Calculated properties

Compound  System  Functional  Remark  Isotropic ¹⁴N hyperfine coupling a [MHz]  Axial ¹⁴N hyperfine coupling b (A∥ = a + 2b) [MHz]
AlN  Zr_Al-Ca_Al associate, charge -1, spin 1/2, about Cs symmetry, nucleus: N with 2 Al at 1.81 Å, 1 Zr at 2.09 Å and 1 Ca at 2.21 Å, 2.09 Å from the atom with the most spin  r2SCAN on HSE06 geometries  in a test radical the isotropic part was over 25% off the all-electron value  1.26  1.73